r2SCAN+rVV10 run on Hf2Si2O5N2 with an amorphous structure, reaction Si-N + HCl → Si-Cl + H-N of one molecule with one Si-N bond, at one 1.78 Å bond picked for a low product and as typical, with the attacked Si bonded to 3 O and 1 N, and the leaving N to 3 Si at angles of 116° and 120° to the bond, in the product (remark: a learned potential made the glass; the molecule falls apart with no barrier) finished: separation between the Si under attack and the departing N = 3.51 Å, interatomic distance from the attacked Si center to the Cl of the reacting molecule = 2.00 Å, Cl–H distance (Cl from the molecule, H the transferred atom) = 2.43 Å, distance d(N–H) between the leaving and transferred atoms = 1.02 Å
r2SCAN+rVV10 run on amorphous hydrogenated silicon-rich nitride (SiN:H) with 13 atomic percent hydrogen (simulation cell Si52N56H16), reaction Si-N + HCl → Si-Cl + H-N of one molecule with one Si-N bond, at one 1.78 Å bond picked for a low transition state, with the attacked Si bonded to 3 N and 1 Si, and the leaving N to 3 Si at angles of 103° and 113° to the bond, in the product (remark: the glass is a bond-switching model; the attacked bond doesn't fully break) finished: separation between the Si under attack and the departing N = 2.05 Å, interatomic distance from the attacked Si center to the Cl of the reacting molecule = 2.22 Å, Cl–H distance (Cl from the molecule, H the transferred atom) = 2.33 Å, distance d(N–H) between the leaving and transferred atoms = 1.04 Å